First-principles data

PBE0@PBE gives the Te_S defect (site 3 of 4) in 8H-zinc sulfide (P6_3mc, hexagonal) (1/24 substitution) a computed widest gap near the Fermi level of 3.419 eV and a computed gap between filled and empty levels of 3.419 eV. In the lab, undoped ZnS (8H, P63mc) shows a band gap of 3.83 eV.

HSE06 predicts that the H_i (q = 0) defect in InAlN2 (P3m1, trigonal) (36 atoms per supercell) has a computed widest gap near the Fermi level of 0.706 eV and a computed gap between filled and empty levels of 0.000 eV. When Al0.5In0.5N (alloy, wurtzite, P63mc) is measured, the optical gap is 2.56 eV (film, sputtered on sapphire, degenerate n-type 10^20-10^21 cm-3, Burstein-Moss shifted).